{"compound": "B2 HfRu", "space_group": "Pm-3m, no. 221", "method": "r²SCAN", "shear modulus [GPa]": 109, "Young's modulus [GPa]": 278}
{"compound": "MnCl", "space_group": "Pm-3m", "method": "r²SCAN+U+rVV10", "net magnetic moment [μB/atom]": 0.0}
{"compound": "Mg2NiCo2Se5", "space_group": "P-4m2, no. 115", "method": "r²SCAN", "formation energy [eV/atom]": -0.7}
{"compound": "Be2CoS3", "space_group": "I-4m2, no. 119", "method": "r²SCANh", "largest atomic moment [μB]": 2.38, "magnetisation [T]": 0.00, "lead of parallel spins over the best other order [meV per magnetic atom]": -90}